DFT results

(10$\bar{1}$4)-oriented CoCl$_2$ surface, ligand transfer Cl* + Al(CH3)3 → CH3* + AlCl(CH3)2, which hands CH3 to a top Co atom (originally bonded to 5 Cl), simulation cell with a 1.49 nm² cross-section parallel to the surface by r2SCAN+rVV10 → new C–Co bond length in the product 1.99 Å